First-principles data

Task: estimate the DFT (PBE) result for GeSi₃O₈ (C2/m).
Answer: theoretical density 4.663 g cm⁻³, average distance from each atom to its closest neighbor 1.787 Å, cell parameter a 8.582 Å, b 5.494 Å, unit-cell edge length c 4.303 Å and ∠(a, c) of the conventional cell 90.50 deg

Task: estimate the HSEsol result for CsCrP₂Se₇ (C2) (+1% uniaxial strain along [100]).
Answer: max. atomic spin moment m_s 3.164 μ_B

Task: estimate the PET-MAD-S 1.6 (machine-learned potential) result for the lanthanum yttrium oxide LaYO₃ (P3m1) (+3% biaxial strain in the (0001) plane, other dimensions held).
Answer: E_strained − E_unstrained 26.70 meV atom⁻¹ and average of the two in-plane principal stresses (tension taken as positive) 8.908 GPa

Q: What does HSE06@PBE give for the indium gallium aluminum phosphide InGaAlP₃ (Cm) (-0.75% biaxial strain in the (100) plane)?
A: The calculated minimum direct band gap is 2.289 eV.

Q: What does HSE06@PBE give for c-ZrO₂?
A: The calculated energy band gap is 5.3 eV.
Experiment gives it a band gap of 5.7 eV (cubic).

Task: estimate the r2SCAN meta-GGA result for the cadmium zinc sulfide CdZnS₂ (P3m1) (remark: doubtful: it includes the strain energy of another functional's geometry).
Answer: E − E(R3m) 0.29 meV atom⁻¹

Q: What does AM05 give for the Pt-Au compound Pt₃Au (Pm3̄m)?
A: The K_0 is 254 GPa.

Q: What does DFT (PBE) give for BaCeO2F2 (R3m) (-1% biaxial strain in the (10-10) plane)?
A: The unit-cell edge length c is 20.65 Å, the theoretical density is 5.715 g cm⁻³, the average distance from each atom to its closest neighbor is 2.343 Å, the minimum first-shell coordination distance d_min of O is 2.054 Å, the maximum first-shell O–neighbour separation r_max is 2.942 Å and the strain perpendicular to the (101̄0) plane is 1.407 %.

Task: estimate the PET-OMAD-S (machine-learned potential) result for the tantalum titanium nitride TaTiN (P31m).
Answer: ΔH_f -1.3 eV per atom

Task: estimate the rigid-ion Morse (force field) result for the manganese zirconium oxide MnZrO₃ (R3̄).
Answer: average volume per atom 13 Å³/atom

Q: What does HSE06@PBE give for the potassium tantalum oxide KTaO₃ (Pm3̄m) (+3% uniaxial strain along [110])?
A: The calculated energy band gap is 3.8 eV.
Experimentally, unstrained KTaO3 (perovskite, cubic, Pm-3m) has a band gap of 3.62 eV (286 K, second of two analyses, Faraday effect).

Q: What does DFT (PBEsol) give for the scandium copper gallium oxide ScCu₂GaO₄ (P312) (+1.5% biaxial strain in the (0001) plane)?
A: The average volume per atom is 12 Å³/atom.

Q: What does HSE06@PBE give for Zn₂GeSe₃ (P3m1)?
A: The calculated energy band gap is 1.5 eV.

Q: What does rev-vdW-DF2 give for Ta₃Ge₄Si₂ (C2)?
A: The density of states within about 0.2 eV of the Fermi energy is 0.394 states/eV per atom.

Task: estimate the DFT (PBE) result for the Mg-Au-Cu compound Mg₂AuCu₃ (R3̄m) (+1.5% biaxial strain in the (0001) plane).
Answer: strain perpendicular to the (0001) plane -1.063 %

Task: estimate the DFT (PBEsol) result for the silver aluminum tin oxide AgAlSn₂O₆ (P4/mmm) (remark: doubtful).
Answer: density of states within about 0.2 eV of the Fermi energy 0.129 states/eV per atom

Q: What does PET-MAD-S 1.6+D3(BJ) (machine-learned potential) give for CdPtCl6 (R-3m) (remark: without LO-TO splitting)?
A: The highest optical phonon frequency at Γ is 342 cm-1.

Task: estimate the DFT (PBEsol) result for the strontium titanium tin oxide Sr₃Ti₂SnO₉ (P4/mmm) (remark: doubtful).
Answer: hole eff. mass (directional harmonic avg.) 1.129 m_e

Q: What does DFT-LDA give for the hafnium tungsten titanium oxide HfW₂TiO₈ (Cmm2) (-1.5% biaxial strain in the (001) plane)?
A: The density of states within about 0.4 eV of the Fermi energy is 0.492 states/eV per atom.

Q: What does DFT (PBE) give for the Zr-Au compound Zr₃Au (Pm3̄n) (on the lattice of Ta3Au)?
A: The lowest ω_opt(Γ) (< 0 if imaginary) is 104.4 cm-1.

Task: estimate the DFT-LDA result for the La-Li compound LaLi (Pm3̄m) (on the lattice of LaMg).
Answer: density of states within about 0.2 eV of the Fermi energy 1.645 states/eV per atom and Fermi-surface average of v_F 3.439 10⁵ m/s

Q: What does SevenNet-l3i5 (machine-learned potential) give for TiMoN2 (P-3m1)?
A: The ΔH_f is -1.0 eV per atom.

Q: What does PET-OMAD-S (machine-learned potential) give for GaAlAs2 (C222) (+3% biaxial strain in the (010) plane, other dimensions held)?
A: The E_strained − E_unstrained is 17.48 meV atom⁻¹ and the average of the two in-plane principal stresses (tension taken as positive) is 3.859 GPa.

Q: What does DFT-LDA give for the Cu-Sn compound Cu₃Sn (P6₃/mmc) (-2% biaxial strain in the (0001) plane)?
A: The strain perpendicular to the (0001) plane is 1.985 %.